| Formula | Symmetry | Theory | Main peak position of the TDDFT energy-loss function [eV] |
|---|---|---|---|
| half-Heusler PtScSb | F-43m | time-dependent r2SCAN | 17.2 |